First-principles data

DFT-r2SCAN run on Ca2AgGa2 [#12] finished: Bader partial charge averaged over Ca sites = 1.36 e, Bader partial charge averaged over Ag sites = -0.88 e, Bader partial charge averaged over Ga sites = -0.92 e